Simulation summary

Task: estimate the r²SCAN result for Sc4Pt3Cu [Pm, no. 6].
Answer: plasma frequency 3.32 eV, √⟨v_F²⟩ 3.66 ×10⁵ m/s, figure of merit ρ_0λ 17.4 ×10⁻¹⁶ Ω m², lowest plasma frequency ω_p 2.52 eV, ω_p,max 3.98 eV and resistivity scaling figure of merit ρλ for the best axis 12.4 ×10⁻¹⁶ Ω m²

Q: What does r²SCAN give for UFeGa5 [P4/mmm, no. 123]?
A: The plasma frequency is 2.85 eV, the √⟨v_F²⟩ is 3.56 ×10⁵ m/s, the figure of merit ρ_0λ is 23.4 ×10⁻¹⁶ Ω m², the lowest plasma frequency ω_p is 2.64 eV, the ω_p,max is 3.24 eV and the resistivity scaling figure of merit ρλ for the best axis is 18.0 ×10⁻¹⁶ Ω m².

Q: What does r²SCAN give for Zr6CoGa2H10 [P-62c, no. 190]?
A: The plasma frequency is 1.02 eV, the √⟨v_F²⟩ is 1.72 ×10⁵ m/s, the figure of merit ρ_0λ is 87.7 ×10⁻¹⁶ Ω m², the lowest plasma frequency ω_p is 0.88 eV, the ω_p,max is 1.26 eV and the resistivity scaling figure of merit ρλ for the best axis is 59.1 ×10⁻¹⁶ Ω m².

Q: What does r²SCAN give for Mg17PdZn11 [Cm, no. 8]?
A: The plasma frequency is 4.25 eV, the √⟨v_F²⟩ is 6.56 ×10⁵ m/s, the figure of merit ρ_0λ is 19.0 ×10⁻¹⁶ Ω m², the lowest plasma frequency ω_p is 4.17 eV, the ω_p,max is 4.38 eV and the resistivity scaling figure of merit ρλ for the best axis is 17.8 ×10⁻¹⁶ Ω m².

Q: What does r²SCAN give for Sr2Mg12Sn7 [P-6, no. 174]?
A: The plasma frequency is 1.32 eV, the √⟨v_F²⟩ is 3.23 ×10⁵ m/s, the figure of merit ρ_0λ is 101 ×10⁻¹⁶ Ω m², the lowest plasma frequency ω_p is 0.73 eV, the ω_p,max is 2.04 eV and the resistivity scaling figure of merit ρλ for the best axis is 47.6 ×10⁻¹⁶ Ω m².

Q: What does r²SCAN give for Ac2Ag2In [Cmmm, no. 65]?
A: The plasma frequency is 3.55 eV, the √⟨v_F²⟩ is 4.99 ×10⁵ m/s, the figure of merit ρ_0λ is 20.9 ×10⁻¹⁶ Ω m², the lowest plasma frequency ω_p is 3.08 eV, the ω_p,max is 4.06 eV and the resistivity scaling figure of merit ρλ for the best axis is 16.9 ×10⁻¹⁶ Ω m².

Task: estimate the r²SCAN result for Ta2V3Mo [R-3m].
Answer: plasma frequency 3.29 eV, √⟨v_F²⟩ 4.66 ×10⁵ m/s, figure of merit ρ_0λ 23.4 ×10⁻¹⁶ Ω m², lowest plasma frequency ω_p 3.05 eV, ω_p,max 3.71 eV and resistivity scaling figure of merit ρλ for the best axis 19.6 ×10⁻¹⁶ Ω m²

Task: estimate the r²SCAN result for SrLaRh2N2 [P-4m2].
Answer: plasma frequency 4.69 eV, √⟨v_F²⟩ 6.86 ×10⁵ m/s, figure of merit ρ_0λ 15.6 ×10⁻¹⁶ Ω m², lowest plasma frequency ω_p 1.00 eV, ω_p,max 5.70 eV and resistivity scaling figure of merit ρλ for the best axis 10.6 ×10⁻¹⁶ Ω m²

Q: What does r²SCAN give for Hf4RhZn3 [P4/mmm, no. 123]?
A: The plasma frequency is 3.12 eV, the √⟨v_F²⟩ is 4.17 ×10⁵ m/s, the figure of merit ρ_0λ is 21.9 ×10⁻¹⁶ Ω m², the lowest plasma frequency ω_p is 2.57 eV, the ω_p,max is 3.37 eV and the resistivity scaling figure of merit ρλ for the best axis is 19.6 ×10⁻¹⁶ Ω m².

Q: What does r²SCAN give for AcRuOsSi2 [I-4m2, no. 119]?
A: The plasma frequency is 3.93 eV, the √⟨v_F²⟩ is 5.97 ×10⁵ m/s, the figure of merit ρ_0λ is 19.5 ×10⁻¹⁶ Ω m², the lowest plasma frequency ω_p is 3.16 eV, the ω_p,max is 5.14 eV and the resistivity scaling figure of merit ρλ for the best axis is 11.6 ×10⁻¹⁶ Ω m².

Q: What does r²SCAN give for TaFe9Al2 [P4/mmm, no. 123]?
A: The plasma frequency is 2.93 eV, the √⟨v_F²⟩ is 3.32 ×10⁵ m/s, the figure of merit ρ_0λ is 21.6 ×10⁻¹⁶ Ω m², the lowest plasma frequency ω_p is 2.38 eV, the ω_p,max is 3.17 eV and the resistivity scaling figure of merit ρλ for the best axis is 18.6 ×10⁻¹⁶ Ω m².

Q: What does r²SCAN give for Sc5Pt6Sn [Immm, no. 71]?
A: The plasma frequency is 4.39 eV, the √⟨v_F²⟩ is 5.24 ×10⁵ m/s, the figure of merit ρ_0λ is 14.1 ×10⁻¹⁶ Ω m², the lowest plasma frequency ω_p is 3.60 eV, the ω_p,max is 5.58 eV and the resistivity scaling figure of merit ρλ for the best axis is 9.58 ×10⁻¹⁶ Ω m².

Task: estimate the r²SCAN result for Ba3Pt2Au [Cmmm].
Answer: plasma frequency 3.88 eV, √⟨v_F²⟩ 7.04 ×10⁵ m/s, figure of merit ρ_0λ 23.5 ×10⁻¹⁶ Ω m², lowest plasma frequency ω_p 3.49 eV, ω_p,max 4.10 eV and resistivity scaling figure of merit ρλ for the best axis 20.8 ×10⁻¹⁶ Ω m²

Task: estimate the r²SCAN result for Y6CuS4 [Cmcm, no. 63].
Answer: plasma frequency 2.54 eV, √⟨v_F²⟩ 3.38 ×10⁵ m/s, figure of merit ρ_0λ 28.3 ×10⁻¹⁶ Ω m², lowest plasma frequency ω_p 2.02 eV, ω_p,max 2.93 eV and resistivity scaling figure of merit ρλ for the best axis 22.1 ×10⁻¹⁶ Ω m²

Task: estimate the r²SCAN result for BaNiZn3 [Cmcm].
Answer: plasma frequency 3.55 eV, √⟨v_F²⟩ 4.97 ×10⁵ m/s, figure of merit ρ_0λ 20.5 ×10⁻¹⁶ Ω m², lowest plasma frequency ω_p 2.89 eV, ω_p,max 4.06 eV and resistivity scaling figure of merit ρλ for the best axis 16.0 ×10⁻¹⁶ Ω m²

Task: estimate the r²SCAN result for Re3Ge7 [Cmcm, no. 63].
Answer: plasma frequency 1.36 eV, √⟨v_F²⟩ 2.75 ×10⁵ m/s, figure of merit ρ_0λ 74.6 ×10⁻¹⁶ Ω m², lowest plasma frequency ω_p 0.96 eV, ω_p,max 1.87 eV and resistivity scaling figure of merit ρλ for the best axis 37.9 ×10⁻¹⁶ Ω m²

Task: estimate the r²SCAN result for Ag6ZnGa2 [C2/m, no. 12].
Answer: plasma frequency 6.82 eV, √⟨v_F²⟩ 11.1 ×10⁵ m/s, figure of merit ρ_0λ 12.2 ×10⁻¹⁶ Ω m², lowest plasma frequency ω_p 6.11 eV, ω_p,max 7.22 eV and resistivity scaling figure of merit ρλ for the best axis 10.8 ×10⁻¹⁶ Ω m²

Q: What does r²SCAN give for Sc4AlSnN [Cmcm]?
A: The plasma frequency is 0.84 eV, the √⟨v_F²⟩ is 2.76 ×10⁵ m/s, the figure of merit ρ_0λ is 204 ×10⁻¹⁶ Ω m², the lowest plasma frequency ω_p is 0.70 eV, the ω_p,max is 1.04 eV and the resistivity scaling figure of merit ρλ for the best axis is 135 ×10⁻¹⁶ Ω m².

Task: estimate the r²SCAN result for ErRh3Si2 [Imma].
Answer: plasma frequency 2.58 eV, √⟨v_F²⟩ 5.22 ×10⁵ m/s, figure of merit ρ_0λ 41.7 ×10⁻¹⁶ Ω m², lowest plasma frequency ω_p 1.69 eV, ω_p,max 3.73 eV and resistivity scaling figure of merit ρλ for the best axis 23.1 ×10⁻¹⁶ Ω m²

Task: estimate the r²SCAN result for Y2Ni4ZnSn3 [P-4m2, no. 115].
Answer: plasma frequency 4.24 eV, √⟨v_F²⟩ 4.48 ×10⁵ m/s, figure of merit ρ_0λ 12.8 ×10⁻¹⁶ Ω m², lowest plasma frequency ω_p 3.63 eV, ω_p,max 4.52 eV and resistivity scaling figure of merit ρλ for the best axis 11.2 ×10⁻¹⁶ Ω m²

Task: estimate the r²SCAN result for Y7Ru2Se2 [Imm2, no. 44].
Answer: plasma frequency 1.33 eV, √⟨v_F²⟩ 1.85 ×10⁵ m/s, figure of merit ρ_0λ 56.6 ×10⁻¹⁶ Ω m², lowest plasma frequency ω_p 1.04 eV, ω_p,max 1.48 eV and resistivity scaling figure of merit ρλ for the best axis 47.7 ×10⁻¹⁶ Ω m²

Q: What does r²SCAN give for Mg3Al2 [P4132, no. 213]?
A: The plasma frequency is 5.23 eV, the √⟨v_F²⟩ is 7.52 ×10⁵ m/s and the figure of merit ρ_0λ is 14.6 ×10⁻¹⁶ Ω m².

Task: estimate the r²SCAN result for CuAu2 [I4/mmm, no. 139].
Answer: plasma frequency 8.38 eV, √⟨v_F²⟩ 12.1 ×10⁵ m/s, figure of merit ρ_0λ 8.74 ×10⁻¹⁶ Ω m², lowest plasma frequency ω_p 8.23 eV, ω_p,max 8.45 eV and resistivity scaling figure of merit ρλ for the best axis 8.49 ×10⁻¹⁶ Ω m²

Task: estimate the r²SCAN result for FeCo4Al [C2/m].
Answer: plasma frequency 5.72 eV, √⟨v_F²⟩ 4.27 ×10⁵ m/s, figure of merit ρ_0λ 9.73 ×10⁻¹⁶ Ω m², lowest plasma frequency ω_p 5.40 eV, ω_p,max 6.05 eV and resistivity scaling figure of merit ρλ for the best axis 8.34 ×10⁻¹⁶ Ω m²